First-principles data

r²SCAN on HSE06 geometries run on monoclinic HfO2 in P21/c, S on O's site next to Ta on Hf's site, charge -1, spin 1, on the O site with 3 Hf at a mean 2.08 Å, about C1 symmetry, nucleus: O with 3 Hf at 2.12 to 2.24 Å and 1 Ta at 2.16 Å, 2.16 Å from the atom with the most spin (remark: in a test radical the isotropic part was over 25% off the all-electron value) finished: isotropic hyperfine parameter a for ¹⁷O = -3.24 MHz, A_dip(¹⁷O) (A∥ = A_iso + 2A_dip) = -2.56 MHz
DD-PBE0 on HSE06 geometries run on HfZrO4 in Pc, #7, substitutional Ag on the Hf site (Ag_{Hf}), polar orthorhombic phase, Hf and Zr in alternate (001) planes, charge -2, spin 1/2, about C1 symmetry, nucleus: O with 2 Zr at 2.12 to 2.19 Å, 1 Hf at 2.19 Å and 1 Ag at 2.21 Å, 2.21 Å from the atom with the most spin finished: isotropic hyperfine parameter a for ¹⁷O = -42.7 MHz, A_dip(¹⁷O) (A∥ = A_iso + 2A_dip) = -15.2 MHz, Voronoi spin population of the atom = 0.090 electrons
HSE06 run on alpha-quartz SiO2 in P3221, As on Si's site next to S on O's site, charge 0, spin 1/2, about C1 symmetry, nucleus: O with 1 Si at 1.62 Å and 1 As at 1.75 Å, 3.03 Å from the atom with the most spin finished: isotropic hyperfine parameter a for ¹⁷O = -17.6 MHz, A_dip(¹⁷O) (A∥ = A_iso + 2A_dip) = -2.37 MHz, ¹⁷O NQCC = -7.77 MHz, EFG asymmetry parameter η = 0.35, Voronoi spin population of the atom = 0.010 electrons, s-projected spin magnetization within the atom's PAW sphere = 0.002 electrons
DD-PBE0 on HSE06 geometries run on MgO in Fm-3m, F on O's site next to a vacancy of Mg, charge +1, spin 1, about Cs symmetry, nucleus: O with 6 Mg at 2.06 to 2.14 Å, 2.94 Å from the atom with the most spin, mean of 3 alike (remark: HSE06, which gave the structure, may spread the hole too far) finished: isotropic hyperfine parameter a for ¹⁷O = -1.23 MHz, A_dip(¹⁷O) (A∥ = A_iso + 2A_dip) = -2.25 MHz, ¹⁷O NQCC = -0.70 MHz, Voronoi spin population of the atom = 0.023 electrons
PBEsol on HSE06 geometries run on monoclinic ZrO2 in P2_1/c, #14, complex of an O vacancy defect and substitutional Al on the Zr site (Vac_{O}–Al_{Zr}), charge 0, spin 1/2, on the O site with 3 Zr at a mean 2.09 Å, about C1 symmetry, nucleus: O with 1 Al at 1.92 Å and 2 Zr at 2.04 to 2.07 Å, 3.7 Å from the atom with the most spin finished: isotropic hyperfine parameter a for ¹⁷O = -12.4 MHz, A_dip(¹⁷O) (A∥ = A_iso + 2A_dip) = -2.03 MHz, Voronoi spin population of the atom = 0.035 electrons
DD-PBE0 on HSE06 geometries run on alpha-Al2O3, substitutional Nb on the Al site (Nb_{Al}), charge +1, spin 1/2, about C1 symmetry, nucleus: O with 3 Al at 1.86 to 1.99 Å and 1 Nb at 2.01 Å, 2.01 Å from the atom with the most spin finished: isotropic hyperfine parameter a for ¹⁷O = -1.11 MHz, A_dip(¹⁷O) (A∥ = A_iso + 2A_dip) = -7.17 MHz, Voronoi spin population of the atom = 0.059 electrons
r²SCAN on HSE06 geometries run on hafnon (HfSiO4), substitutional Co on the Hf site (Co_{Hf}), charge -1, spin 2, about C2v symmetry, nucleus: O with 1 Si at 1.63 Å, 1 Co at 2.03 Å and 1 Hf at 2.23 Å, 2.03 Å from the atom with the most spin, mean of 2 alike (remark: in a test radical the isotropic part was over 25% off the all-electron value) finished: isotropic hyperfine parameter a for ¹⁷O = -18.1 MHz, A_dip(¹⁷O) (A∥ = A_iso + 2A_dip) = -2.56 MHz
r²SCAN on HSE06 geometries run on ZnO, complex of substitutional Li on the Zn site and substitutional Cu on the Zn site (Li_{Zn}–Cu_{Zn}), charge -1, spin 1/2, about Cs symmetry, nucleus: O with 3 Zn at 1.95 to 1.96 Å and 1 Cu at 2.00 Å, 2.0 Å from the atom with the most spin (remark: in a test radical the isotropic part was over 25% off the all-electron value) finished: isotropic hyperfine parameter a for ¹⁷O = -4.16 MHz, A_dip(¹⁷O) (A∥ = A_iso + 2A_dip) = -4.98 MHz